First-principles data

## Ag substituting for Si at the (011) twin boundary in C54 TiSi2, substituting for Si 1.1 Å from the boundary plane, one solute atom per 1.13 nm², with a the shortest axis and c the longest
DFT (r2SCAN) results
remark: not checked against measurements
energy of the segregated solute minus that of the solute on a substitutional site in bulk TiSi₂: -0.37 eV